TaHf₂S₄TeSe in Cm / PET-OMat-S (machine-learned potential) (remark: doubtful: it includes the strain energy of another functional's geometry) / mixing energy relative to TaHf₂S₄Se₂ and TaHf₂S₄Te₂ in the Cm structure 0.396 meV atom⁻¹